Calculated properties

crystal	symmetry	case	theory	remark	formation energy [eV/atom]	expt.
La₂Co₄SiGeN₂	No. 38	spins ferromagnetic	DFT (PBEsol)	-	-0.77	-
InGa₄P₂As₃	No. 44	-	HSE06 hybrid DFT	-	-0.44	-
scandium orthophosphate (ScPO₄)	No. 180	-	HSE06 hybrid DFT	-	-3.04	-
δ-tungsten mononitride	-	-	PET-OMAD-S (machine-learned potential)	-	-0.29	formation enthalpy -24.5 kJ/mol, or -0.127 eV/atom (δ, WC-type, 298 K)
Y3CoTe	P21/m	-	DFT (PBEsol)	-	-0.68	-
nickel gallium selenide NiGaSe₂	No. 115	-	r2SCAN meta-GGA	-	-0.44	-
Ba-Ca-Pd-Cu compound BaCa₃Pd₆Cu₂	No. 160	-	r2SCAN+rVV10	-	-0.56	-
Sn3Pb3C4Ge2	Pmm2	-	HSE06 hybrid DFT	doubtful: it includes the strain energy of another functional's geometry	1.00	-